Q: What does r2SCAN meta-GGA give for an O atom (neighbours Ga at 1.81 Å (which has 3 O), Ga at 1.83 Å (4 O), Zn at 2.24 Å (5 O); 3.34 Å from the defect) at an O vacancy holding one H (charge 0; as H on metal; the missing O was bonded to 1 In and 2 Zn; nearest metals Zn at 1.9 Å, In at 2.4 Å, Zn at 2.9 Å, Ga at 3.1 Å and Ga at 3.4 Å) in amorphous InGaZnO4 of low density (5.24 g/cm³) (remark: not checked against measurements; a learned potential made the glass; the structure isn't a minimum in HSE06; this form is never the stable one in HSE06)?
A: The ¹⁷O isotropic hyperfine coupling constant is -32.2 MHz, the ¹⁷O hyperfine coupling Axx (smallest-magnitude principal value) is -13.8 MHz, the intermediate-magnitude principal value of the ¹⁷O hyperfine tensor is -14.6 MHz and the ¹⁷O hyperfine coupling Azz (largest-magnitude principal value) is -68.1 MHz.